Computed values

Mg3Sr2O5 (space group Immm) by rigid-ion Morse (force field) (remark: without LO-TO splitting) → maximum zone-center phonon frequency (no LO-TO splitting) 632 cm-1
Mn2V3TaTi4 (space group Amm2) by DFT-PBEsol → mean bond length at the Ta site for 14-fold coordination 2.835 Å
BaAg4La (space group F-43m) by hybrid DFT (HSE06) → lowest zone-centre optic mode frequency (negative when imaginary) 56.13 cm-1
Pt3Al (space group Pm-3m) by PET-OMat-S (machine-learned potential) → lowest zone-centre optic mode frequency (negative when imaginary) 96.16 cm-1
PbSiGe2 (space group Pmm2) by LAK → heat of formation 0.3 eV per atom
PdK2Se2 (space group Immm) by DFT (r2SCAN) → static dielectric constant κ 9
Pd3Rh (space group I4/mmm) by optB88-vdW → electronic density of states near the Fermi level (within about 0.2 eV) 2.155 states/eV per atom, mean Fermi speed 2.300 10⁵ m/s, largest single-site spin moment (m_max) 0.000 Bohr magnetons
Cd6S2Te3Se (space group Cm) by PET-MAD-S 1.6 (machine-learned potential) → bulk modulus B_0 45 GPa